formula	symmetry	functional	principal refractive index at 589 nm (59° from a)	principal index of refraction at λ = 589 nm with vibration direction 25° from c	index of refraction for b-polarized light (589 nm)
monoclinic Co5(TeO3)4Br2	No. 15	r²SCAN+U+rVV10 shifted to the HSE06 gap	2.07	2.19	2.20